We ran r2SCAN meta-GGA on trigonal ordered Sr₀.₅Ca₀.₅AgP [P3̄m1] (calculated at 300 K) and found that its phonon thermal conductivity along the a axis is 3.0 W/m·K, its κ_ph ∥ b is 3.0 W/m·K and its lattice thermal conductivity κ_l in the c direction is 1.9 W/m·K.

When zinc-blende AsIn (calculated at 600 K) is calculated with r²SCAN+rVV10, the lattice thermal conductivity is 11 W/m·K, the isotopically pure lattice thermal conductivity is 11 W/m·K, the lattice thermal conductivity of a polycrystal with 100 nm grains is 4.7 W/m·K, the lattice thermal diffusivity α_L is 7.3 mm²/s, the C_V/V is 1.45 MJ/(m³ K) and the heat-capacity-weighted mean anharmonic linewidth relative to frequency (%) is 2.3.

When Ca6GaN5 [P63/mcm] (at 300 K) is calculated with r2SCAN meta-GGA, the phonon thermal conductivity along the a axis is 3.4 W/m·K, the κ_ph ∥ b is 3.4 W/m·K and the lattice thermal conductivity κ_l in the c direction is 4.2 W/m·K.

When orthorhombic ErISe [Pmmn] (calculated at 300 K) is calculated with r²SCAN+rVV10, the lattice thermal conductivity is 2.7 W/m·K, the isotopically pure lattice thermal conductivity is 2.7 W/m·K, the lattice thermal conductivity of a polycrystal with 100 nm grains is 2.0 W/m·K, the lattice thermal diffusivity α_L is 2.3 mm²/s, the C_V/V is 1.18 MJ/(m³ K) and the heat-capacity-weighted mean anharmonic linewidth relative to frequency (%) is 1.4.

We ran r2SCAN meta-GGA on K2NiF4-type Ca2SiO4 [I4/mmm] (at 600 K) and found that its phonon thermal conductivity along the a axis is 8.7 W/m·K, its κ_ph ∥ b is 8.7 W/m·K and its lattice thermal conductivity κ_l in the c direction is 6.3 W/m·K.

When orthorhombic As₂OSeSr₅ [Cmc2₁] (calculated at 300 K) is calculated with r²SCAN+rVV10, the lattice thermal conductivity is 1.3 W/m·K, the isotopically pure lattice thermal conductivity is 1.3 W/m·K, the lattice thermal conductivity of a polycrystal with 100 nm grains is 1.1 W/m·K, the lattice thermal diffusivity α_L is 0.93 mm²/s, the C_V/V is 1.39 MJ/(m³ K) and the heat-capacity-weighted mean anharmonic linewidth relative to frequency (%) is 2.3.

We ran r2SCAN meta-GGA on monoclinic AgO₆SnTe [C2/c] (calculated at 600 K) and found that its phonon thermal conductivity along the a axis is 4.5 W/m·K, its κ_ph ∥ b is 3.8 W/m·K and its lattice thermal conductivity κ_l in the c direction is 1.9 W/m·K.

When double perovskite O₆ScSr₂Ta [P2₁/c] (calculated at 300 K) is calculated with r2SCAN meta-GGA, the lattice thermal conductivity is 3.4 W/m·K, the isotopically pure lattice thermal conductivity is 3.4 W/m·K, the lattice thermal conductivity of a polycrystal with 100 nm grains is 2.7 W/m·K, the lattice thermal diffusivity α_L is 1.3 mm²/s, the C_V/V is 2.55 MJ/(m³ K) and the heat-capacity-weighted mean anharmonic linewidth relative to frequency (%) is 2.9.